monoclinic HfO2 [P21/c], Sn on Hf's site next to interstitial Li, charge 0, spin 1/2, about C1 symmetry, nucleus: O with 2 Hf at 2.03 to 2.12 Å, 1 Sn at 2.18 Å and 1 Li at 2.21 Å, 2.18 Å from the atom with the most spin by r²SCAN on HSE06 geometries (remark: this charge is never the stable one; in a test radical the isotropic part was over 25% off the all-electron value) => isotropic ¹⁷O hyperfine coupling a -90.1 MHz, axial ¹⁷O hyperfine coupling b (A∥ = a + 2b) -11.2 MHz
alpha-Al2O3, La(Al)–Y(Al) complex, charge +2, spin 1, about C1 symmetry, nucleus: O with 3 Al at 1.88 to 1.97 Å, 1 O at 2.14 Å and 1 Y at 2.52 Å, 7.27 Å from the atom with the most spin by HSE06 => isotropic ¹⁷O hyperfine coupling a -30.6 MHz, axial ¹⁷O hyperfine coupling b (A∥ = a + 2b) -41.7 MHz, quadrupole coupling eQVzz/h of ¹⁷O -8.09 MHz, field-gradient asymmetry η 0.35, net spin on the atom (in its Voronoi cell) 0.510 electrons, net s spin on the atom (in its PAW sphere) 0.011 electrons
monoclinic ZrO2 [P21/c, No. 14], Mo(Zr) defect, charge 0, spin 1, about C1 symmetry, nucleus: O with 1 Mo at 2.12 Å and 3 Zr at 2.16 to 2.26 Å, 2.12 Å from the atom with the most spin by PBEsol on HSE06 geometries => isotropic ¹⁷O hyperfine coupling a 0.14 MHz, axial ¹⁷O hyperfine coupling b (A∥ = a + 2b) -2.63 MHz, quadrupole coupling eQVzz/h of ¹⁷O -2.11 MHz, net spin on the atom (in its Voronoi cell) 0.052 electrons